Q: What does PBE give for diamond-cubic Ge (space group Fd-3m)?
A: The longitudinal speed of sound in a polycrystal is 4.791 km/s, the transverse speed of sound in a polycrystal is 2.910 km/s and the elastic Debye temperature is 332.3 K.
As measured, it has a longitudinal speed of sound of 5.41 km/s, a transverse speed of sound of 3.207 km/s (cubic, 0 K) and a Debye temperature of 360 K (approximate value).